{"compound": "amorphous InGaZnO4", "system": "O atom (neighbours In at 2.06 Å (which has 4 O), Zn at 2.16 Å (5 O), In at 2.21 Å (6 O), In at 2.24 Å (6 O)), defect-free, quenched sample 8, 1 eV broadening, energy scale calibrated to ZnO's measured peak", "method": "r²SCAN with a full core hole", "remark": "such values missed their lab check; a learned potential made the glass", "onset of the O K-edge absorption (where the cross-section reaches 0.25 Mb) [eV]": 531.32, "centroid of the O K-edge absorption (over 528 to 548 eV) [eV]": 538.30, "peak energy of the O K-edge absorption (1st of 2 peaks) [eV]": 533.3, "peak energy of the O K-edge absorption (2nd of 2 peaks) [eV]": 537.9}